| Formula | Symmetry | Theory | Net moment [μB/atom] |
|---|---|---|---|
| Ca12Co7ScO24 | C2 | r2SCAN+U | 0.1 |
| YbICl2 | C2/m | r2SCAN+rVV10 | 0.0 |